First-principles data

Crystal  Space group  Case  Theory  Result  measured
α-Ge  -  -  DFT-PBEsol  Poisson's ratio νH in the Hill approximation 0.218; empirical-model Hv 7.168 GPa; longitudinal acoustic velocity (polycrystalline average) 5.012 km s⁻¹; transverse acoustic velocity vT in polycrystalline form 3.008 km s⁻¹; θD from elastic constants 348.4 K  Poisson's ratio 0.278 (diamond cubic, 125 to 375 K), microindentation hardness 7.644 GPa, longitudinal speed of sound 5.295 km/s (cubic, 0 K), transverse speed of sound 3.2 km/s (cubic), Debye temperature 374 K (diamond, 300 K)
inverse perovskite SrLiH₃  -  -  DFT (LDA)  Poisson's ratio νH in the Hill approximation 0.104; longitudinal acoustic velocity (polycrystalline average) 6.215 km s⁻¹; transverse acoustic velocity vT in polycrystalline form 4.130 km s⁻¹; θD from elastic constants 621.8 K  -
BaSe  No. 225  fixed BaS cell  DFT-r2SCAN  Poisson's ratio νH in the Hill approximation 0.302; longitudinal acoustic velocity (polycrystalline average) 4.206 km s⁻¹; transverse acoustic velocity vT in polycrystalline form 2.239 km s⁻¹; θD from elastic constants 231.2 K  -
LaB6  Pm-3m  on the lattice of YB6  DFT-PBEsol  Poisson's ratio νH in the Hill approximation 0.215; longitudinal acoustic velocity (polycrystalline average) 9.031 km s⁻¹; transverse acoustic velocity vT in polycrystalline form 5.444 km s⁻¹; θD from elastic constants 841.2 K  unstrained LaB6 (Pm-3m): Poisson's ratio 0.2, Debye temperature 468 K (from resistivity below 300 K, all phonon modes considered)